Computed values

1. monoclinic InSb₃STe₅ (Cm, monoclinic), atomically thin sheet, 3 layers: r2SCAN+D3(BJ) (remark: doubtful) electron affinity (EA) 4.85 eV
2. (0 1 0)-oriented orthorhombic Mg₂ZnO₃ surface (Cmmm, orthorhombic), 19.1 Å film: WC electron affinity (EA) 2.62 eV
3. In2HfCl2Br4 (C2/m), (001) surface, 11.9 Å film: PBEsol electron affinity (EA) 3.74 eV
4. (112̄0)-oriented hexagonal KScO₂ surface (P6₃/mmc, hexagonal), 8.0 Å film: r2SCAN electron affinity (EA) 0.68 eV
5. (112̄0)-oriented rhombohedral Cd₃ZnSTe₃ surface (R3m, rhombohedral), 4.4 Å film: LDA electron affinity (EA) 3.54 eV
6. GaAl3P3As (P3m1), (11-20) surface, 3.9 Å film: LDA electron affinity (EA) 3.94 eV
7. (0 1 0)-oriented monoclinic Ga₂Al₂AsSb₃ surface (Cm, monoclinic), 4.3 Å film: PBEsol electron affinity (EA) 3.77 eV
8. InAlO3 (Pnma), (100) surface, 7.9 Å film: PBEsol electron affinity (EA) 5.08 eV
9. Cu2CrSe4 (I-42m), sheet, 1 layer: r2SCAN electron affinity (EA) 4.82 eV
10. (0 0 1)-oriented orthorhombic Ca₂BN₂Cl surface (Pnma, orthorhombic), 9.0 Å film: HSE06 electron affinity (EA) 2.66 eV
11. (1 0 0)-oriented orthorhombic YAlN₂ surface (Pna2₁, orthorhombic), 11.9 Å film: HSE06 electron affinity (EA) 1.43 eV
12. CdHg2ZnS4 (I-42m), (100) surface, 14.3 Å film: LDA electron affinity (EA) 5.63 eV
13. VSe₂, atomically thin sheet: r2SCAN+rVV10 electron affinity (EA) 5.32 eV
14. rhombohedral ZnS₂C₂O₆F₆ (R3̄, rhombohedral), atomically thin sheet, 1 layer: r2SCAN+D3(BJ) electron affinity (EA) 1.28 eV
15. BeCd4Te5 (Imm2), (100) surface, 4.4 Å film: HSE06 electron affinity (EA) 3.01 eV
16. (1 0 0)-oriented orthorhombic BaH₂TeO₂F₄ surface (Pmn2₁, orthorhombic), 16.4 Å film: r2SCAN electron affinity (EA) 1.80 eV
17. Mg2ZnSSe2 (Cmc21), (100) surface, 6.2 Å film: HSE06 electron affinity (EA) 2.90 eV
18. HfZrTiS₆, Cl(S) (next to 2 Hf and 1 Zr) in a sheet, 3.33% Cl: LDA electron affinity (EA) 5.56 eV
19. ZnAs2 (P43212), (001) surface, 19.3 Å film: r2SCAN electron affinity (EA) 3.56 eV
20. (0 0 1)-oriented monoclinic BeAs₂ surface (P2₁/c, monoclinic), 11.0 Å film: r2SCAN electron affinity (EA) 4.94 eV
21. (0 0 1)-oriented tetragonal Rb₂CdF₄ surface (I4/mmm, tetragonal), 13.8 Å film: r2SCAN+rVV10 electron affinity (EA) 1.38 eV
22. Ba2CaWO6 (Fm-3m), (110) surface, 11.8 Å film: HISS+SOC electron affinity (EA) 2.01 eV
23. (0 1 0)-oriented orthorhombic CdZn₄Se₃Te₂ surface (Imm2, orthorhombic), 8.4 Å film: PBEsol electron affinity (EA) 3.90 eV
24. (0 1 0)-oriented monoclinic Ga₃PAs₂ surface (Cc, monoclinic), 5.9 Å film: PBEsol+D3(BJ) electron affinity (EA) 4.89 eV
25. NaLiZnSe2 (C2/m), (010) surface, 6.1 Å film: r2SCAN electron affinity (EA) 3.16 eV
26. (0 0 1)-oriented monoclinic GaAlCl₄ surface (P2₁/c, monoclinic), 14.1 Å film: r2SCAN electron affinity (EA) 2.62 eV
27. (1 0 0)-oriented orthorhombic Rb₂KOCl surface (Cmcm, orthorhombic), 4.1 Å film: r2SCAN+D4 electron affinity (EA) 0.67 eV
28. (1 0 0)-oriented orthorhombic Sc₂S₂Se surface (Immm, orthorhombic), 14.9 Å film: rev-vdW-DF2 electron affinity (EA) 4.15 eV
29. (1 0 0)-oriented orthorhombic Zn₂AlNO₂ surface (Cmc2₁, orthorhombic), 9.5 Å film: PBEsol electron affinity (EA) 3.75 eV
30. (1 1 0)-oriented orthorhombic In₃P₂Sb surface (Cmc2₁, orthorhombic), 12.7 Å film: HSE06 electron affinity (EA) 3.80 eV
31. (0 1 0)-oriented M-type GdTaO₄ surface (C2/c, monoclinic), 16.5 Å film: r2SCAN electron affinity (EA) 3.40 eV
32. (1 1 0)-oriented orthorhombic Ba₂SrCl₆ surface (Immm, orthorhombic), 8.2 Å film: PBEsol electron affinity (EA) 1.72 eV